Simulation summary

* monoclinic Th₂NaRb₃S₆ (#12): r2SCAN+rVV10 maximum phonon wavenumber 308 cm-1, highest zone-centre LO frequency 307 cm-1, average phonon frequency ⟨ω⟩ 150 cm-1, Θ_D from the first moment of the phonon DOS 288 K, widest phononic band gap 19 cm-1, zero-point energy correction 28.0 meV atom⁻¹
* BaSrGeO4 (P212121), holes: r2SCAN + SOC (remark: The holes are so heavy that they may hop rather than move in bands, which the calculation assumes) (S²σ/τ)_max at T = 300 K 11 ×10¹⁰ W/(m K² s), (S²σ/τ)_max at T = 600 K 17 ×10¹⁰ W/(m K² s), (S²σ/τ)_max at T = 900 K 19 ×10¹⁰ W/(m K² s)